Simulation summary

Compound, Symmetry, Case, Method, Remark, Result
Al2SSe, P21/m, with the lattice vectors of Ga2SeS, MS-PBEl, -, harmonic average of the effective mass of holes over crystal directions 0.596 m0
CuPPdSSe, Cmc21, -, SevenNet-0 (machine-learned potential), doubtful: it relaxed to a cell whose proportions differ from the given one's by over 8%, bulk modulus B_0 63 GPa
Al4Ge2La3, C2/m, -, HSEsol, -, electronic density of states near the Fermi level (within about 0.2 eV) 0.291 states/eV per atom
CuHfSn, P63/mmc, -, OFR2, "doubtful: the k-mesh, or the interpolation on it, may be too coarse", electronic density of states near the Fermi level (within about 0.2 eV) 0.347 states/eV per atom
Au2SSe2Si, Cmc21, -, DFT (PBEsol), -, electron effective mass m* 0.43 m0
CrCo2, Cmcm, "+2% biaxial strain in the (001) plane, other dimensions held", optB86b-vdW, -, electronic density of states near the Fermi level (within about 0.2 eV) 1.203 states/eV per atom
AlAs6BGa4, P3m1, (11-20) in-plane biaxial strain of +2%, r2SCAN0, -, calculated band gap 1.38 eV
Rh2I5Br, Cm, -, rev-vdW-DF2, -, electron effective mass m* 0.91 m0